{"compound": "gaseous PtMe2(PMe3)⁺", "system": "doublet, cation of: dimethyl(trimethylphosphine)platinum", "method": "ωB97X-D3(BJ)", "shortest distance from the central platinum atom to a ligand carbon atom [Å]": 2.001, "longest Pt(center)–C(ligand) distance [Å]": 2.052, "internuclear separation R(Pt–P) [Å]": 2.289, "∠C–Pt–C [°]": 95, "minimum bond angle θ(C–Pt–P) [°]": 95, "largest angle subtended at Pt by C and P [°]": 136}
{"compound": "Si–Si bond cleavage in the silicon cluster model SiH2(OH)-SiH3 by HF and H3O⁺ in aqueous solution", "system": "3 further explicit waters, etchant at 1 mol/L, its parts already together, an alternative to the lowest path found, associative path", "method": "r2SCAN-D4/SMD//B3LYP-D4", "remark": "this method missed its lab check", "free energy of activation ΔG_act (25 °C, max. rise from reactants or any prior minimum) [kJ mol⁻¹]": 102.4}
{"compound": "SiO2 layer on the (001) surface of silicon", "system": "Si atom (bonded to 1 F at 1.59 Å, 1 O at 1.64 Å and 2 Si at 2.33 to 2.37 Å; bonded to the added F; 0.8 Å into the Si from the interface) at a regular Si-Si bond with added 2 F (charge 0; 1.1 Å into the amorphous SiO2 from the interface) in a stack", "method": "r2SCAN ΔSCF on HSE06 geometries", "remark": "atoms' shifts narrowly missed their lab check; one small model of the interface; atoms move off their sites; the frozen core made Si's shifts 12% too large in test molecules", "Si 2p core-level shift (CLS) referenced to the same atom in the defect-free cell [eV]": 1.01}
{"compound": "4H-SiC", "space_group": "P63mc", "system": "interstitial Ta atom, 4H polytype, charge +3, no free-carrier scattering, 1e20 defects/cm³, 300 K, relaxation-time approximation", "method": "PBEsol (partly with r2SCAN force constants) + T-matrix and Boltzmann transport", "remark": "the same calculation in r2SCAN missed its lab check on dopants that give free carriers; the defect's scattering is probably a little low; from a small supercell, whose images affect the defect strongly", "frequency below which phonons carry 50% of the heat [THz]": 2.1, "Λ_ph at 50% cumulative κ_ph [nm]": 540}
{"compound": "HN(CH3)2_ads → N(CH3)2_ads + H_ads on aluminum-terminated NiAl(100)", "method": "optB88-vdW//rev-vdW-DF2", "remark": "the same calculation in rev-vdW-DF2 missed its lab check", "E_a from the adsorbed reactant [eV]": 0.72, "E_TS relative to the gas-phase reactant [eV]": -0.73}
{"compound": "AlN(10-10) fully terminated with F on the top Al atoms and H on the top N atoms, one per atom", "system": "recoil ejection of Al from the surface, kick along the outward normal to the Al atom, which has 4 Al-N bonds to the surface and lies 2.45 Å below the highest atom, 0.93 nm² cell at 0 K, one trajectory after a recoil of 23.61 eV", "method": "r2SCAN molecular dynamics", "E_⊥(Al) at t = 35.61 fs [eV]": 7.01, "E_⊥(Al) at t = 43.07 fs [eV]": 6.00, "E_⊥(Al) at t = 50.5 fs [eV]": 5.16, "E_⊥(Al) at t = 59.88 fs [eV]": 4.17, "E_⊥(Al) at t = 68.67 fs [eV]": 3.47, "E_⊥(Al) at t = 79.17 fs [eV]": 3.01}
{"compound": "single gold adatom on copper (110) subjected to 1.5% in-plane biaxial compression", "method": "RPBE", "remark": "not checked against measurements", "activation energy for adatom hopping along the easiest direction [eV]": 0.347, "E_d (hopping, second easiest direction) [eV]": 0.729, "adatom–substrate atom exchange barrier [eV]": 0.292}
{"compound": "hexagonal wurtzite Al0.67Sc0.33N(0001) slab between the Ti-terminated (111) surfaces of two TiN electrodes shorted together", "system": "8 cation planes thick, ordered alloy with zigzag chains of the rarer cation, rock-salt TiN strained to fit the film, abrupt single-domain model, with Ru in place of the metal of the electrode's first plane at its top interface, polarized away from the top interface", "method": "r2SCAN+rVV10", "remark": "not checked against measurements; the electrode is strained by up to 5.6%; an electrode reconstructed", "out-of-plane polarization change ΔP_z from the layered hexagonal phase to the film-center structure at zero field [μC/cm²]": 106.5, "mid-film electric displacement [μC/cm²]": 106.4, "mid-film strain along the film normal, referenced to bulk with identical in-plane lattice constants [%]": 0.0}
{"compound": "monoclinic ZrO2", "system": "Ta substituting for Zr paired with Si substituting for Zr, charge 0, spin 1/2, about C1 symmetry, nucleus: Ta with 7 O at 1.95 to 2.27 Å, part of the defect, 3.74 Å from the atom with the most spin", "method": "DD-PBE0 on HSE06 geometries", "remark": "transition-metal guests' couplings missed their lab check; this charge is never the stable one; the PAW potential made test molecules' isotropic parts too large; the isotropic part lacks core polarization", "¹⁸¹Ta isotropic hyperfine constant a [MHz]": -10.5}
{"compound": "Se solute at the Σ9(114)[1-10] STGB in bcc Mo", "system": "substituting on the most open Mo site, one solute atom per 0.84 nm²", "method": "r2SCAN", "remark": "this method missed its lab check", "solute binding energy relative to a substitutional site in bulk Mo, negative if bound [eV]": -1.12}
{"compound": "ZB GaAs", "system": "B substituting for Ga paired with antisite As on the Ga sublattice, charge +1, Cs symmetry", "method": "PBEsol at r2SCAN's lattice", "B–As separation averaged over 4 neighbours of the defect's boron atom (64-site supercell, single-k-point sampling) [Å]": 2.151}
{"compound": "α-Al2O3", "space_group": "R-3c", "system": "interstitial Cu atom paired with Mg substituting for Al, charge +1, spin 1/2, about C1 symmetry, nucleus: Al with 6 O at 1.82 to 1.98 Å and 1 Cu at 2.26 Å, 2.26 Å from the atom with the most spin", "method": "PBEsol on HSE06 geometries", "e²qQ/h of ²⁷Al [MHz]": -2.28, "spin density integrated over the atom's Voronoi cell [electrons]": -0.003}
{"compound": "clean (110) surface of InP", "system": "reaction Te (adatom) + P (top layer) → Te (top layer) + P (adatom) (incorporation of an adatom), 1.47 nm² cell", "method": "r2SCAN+rVV10", "remark": "not checked against measurements", "incorporation energy (negative if favourable) [eV]": 0.15}
{"compound": "alpha-quartz SiO2", "space_group": "P3221", "system": "Al on Si's site next to Zr on Si's site, charge 0, spin 1/2, about C1 symmetry, nucleus: O with 1 Si at 1.61 Å and 1 Al at 1.73 Å, 2.39 Å from the atom with the most spin", "method": "HSE06", "remark": "HSE06, which gave the structure, may spread the hole too far", "l = 1 component of the spin population in the atom's PAW sphere [electrons]": 0.206}
{"compound": "reaction Ir(MeCp)(cod)* → Ir(cod)* + (MeCp)* on Ir(211)", "system": "cod: 1,5-cyclooctadiene", "method": "harmonic transition-state theory on optB88-vdW//rev-vdW-DF2", "remark": "the same calculation in rev-vdW-DF2 missed its lab check on barriers; an adsorbate's ring lies on the surface, and has nearly left its metal", "log10 of the forward rate constant in s⁻¹ at 200 °C": 9.3, "log10 of the forward rate constant in s⁻¹ at 300 °C": 9.9, "log10 of the forward rate constant in s⁻¹ at 400 °C": 10.4}
{"compound": "ordered Hf0.5Zr0.5O2", "space_group": "Pc", "system": "N substituting for O paired with Al substituting for Hf, polar orthorhombic phase, Hf and Zr in alternate (001) planes, charge +1, spin 1/2, on the O site with 2 Hf and 1 Zr at a mean 2.11 Å, about C1 symmetry, nucleus: O with 1 N at 1.40 Å, 1 Hf at 2.15 Å and 1 Zr at 2.29 Å, 1.4 Å from the atom with the most spin", "method": "HSE06", "¹⁷O HFC principal value A_ii (lowest in magnitude) [MHz]": 9.14, "¹⁷O principal hyperfine coupling constant (middle by magnitude) [MHz]": 12.9, "largest-magnitude principal value of the ¹⁷O hyperfine tensor [MHz]": -46.7, "core spin-polarisation contribution to A_iso(¹⁷O) [MHz]": 13.3}